First-principles data

## PbVO3 [P4mm], +0.8% (110) biaxial strain
PET-OMat-S (machine-learned potential) results
strain energy per atom: 0.789 meV/atom
avg. in-plane stress (+ = tension): 1.059 GPa